First-principles data

formula & case & method & remark & result \\
\hline
the aqueous cleavage of the Si-O bond of Si(OSiH3)(OH)2-OSiH3 (a cluster model of SiO2) by two HF & 3 further explicit waters, etchant at 1 mol/L, its parts already together, associative path & LC-ωPBE-D3(BJ)/SMD//B3LYP-D4 & this method missed its lab check; the change with temperature is unreliable & per-bond log10 TST rate (rate in s⁻¹) for 1 M preassociated etchant at T = 80 °C 1.2 \\
initially bare Si(100), with buckled dimers (p(2×2)), after adsorbing 8.5 Cl per nm² & removal of one surface atom as SiCl4(g), 1.18 nm² cell & HSE06//r2SCAN+rVV10 & not checked against measurements; a rebuilt layer, which a real surface needn't reach; an upper bound & E_removal (easiest site found, any ligands from the surface) 1.52 eV \\
non-crystalline SiO2 with 4.1 surface OH groups per square nanometer & reaction O-H* + Ru(EtCp)(NC4H4) → O-Ru(EtCp)* + pyrrole (Ru(EtCp)(NC4H4) = (ethylcyclopentadienyl)(pyrrolyl)ruthenium) at a full inhibitor layer of bis(dimethylamino)dimethylsilane (bound by SiMe2(NMe2)2 + H* → SiC4H12N* + C2H7N; 2.1 per nm²), less one molecule per cell,, A = 1.45 nm², P = 10 Pa & transition-state theory on HSE06-D3(BJ)//r2SCAN+rVV10 & not checked against measurements; no saddle was found; one patch of a glass that a learned potential made; the products lie above the transition state; the reference layer relaxed to a lower form; the slab has a lower form; with estimated vibrations & common logarithm of the net per-site reaction rate in s⁻¹ at 150 °C, competition from other reactions ignored -9.1; common logarithm of the net per-site reaction rate in s⁻¹ at 250 °C, competition from other reactions ignored -6.6; common logarithm of the net per-site reaction rate in s⁻¹ at 350 °C, competition from other reactions ignored -5.0 \\
gas-phase reaction InH2(vinyl) → InH3 + C2H2 & - & ωB97M(2)//PBE0-D3(BJ) & not checked against measurements & ΔH^‡(298 K), single step 210.6 kJ mol⁻¹ \\
dissociation of adsorbed TaHBr4 into TaBr4* and H* on Al-terminated Al3Ta(110) & - & harmonic transition-state theory on RPBE//rev-vdW-DF2 & - & log₁₀ of the forward rate constant kf (s⁻¹) at 200 °C 6.6; log₁₀ of the forward rate constant kf (s⁻¹) at 300 °C 7.7; log₁₀ of the forward rate constant kf (s⁻¹) at 400 °C 8.4; log10 of the reverse reaction rate per site in s⁻¹ at unit coverages and 300 °C 7.9 \\
isolated neutral H–Ca diatomic system & lowest electronic state found, interaction energy divided by the bare nuclear Coulomb repulsion & scalar-relativistic r2SCAN & not checked against measurements & screening function at an interatomic distance of 0.05 Å 0.715; screening function at an interatomic distance of 0.07 Å 0.641; screening function at an interatomic distance of 0.1 Å 0.549; screening function at an interatomic distance of 0.125 Å 0.486; screening function at an interatomic distance of 0.15 Å 0.436; screening function at an interatomic distance of 0.2 Å 0.361 \\
gas-phase reaction HN(CH3)2 + Si(CH3)(OSiH3)3 → CH4 + Si(OSiH3)3(N(CH3)2) & second reactant: a molecular model of a methyl; surface modeled: a low-k organosilicate & r2SCAN-D4//ωB97X-D3(BJ) & not checked against measurements & activation enthalpy ΔH‡ at 298 K for the singlet pathway from isolated reactants 159.1 kJ mol⁻¹ \\
gas-phase reaction Ta(NMe2)5 → TaH(NMe2)4 + MeN=CH2 & - & r2SCAN-D4//PBE0-D3(BJ) & not checked against measurements; the saddle lies below the separated products & ΔH^‡(298 K), single step 156.6 kJ mol⁻¹ \\